1. Hf2O3 (P-4m2), NSP calculation: DFT-r2SCAN volume per atom 11 Å3/atom
2. Be2AlGe2N5 (C222_1): DFT-r2SCAN volume per atom 9 Å3/atom
3. La2Zn2BN3 (Immm): DFT-r2SCAN volume per atom 16 Å3/atom
4. YGa3Ge (P2_1/m): DFT-r2SCAN volume per atom 21 Å3/atom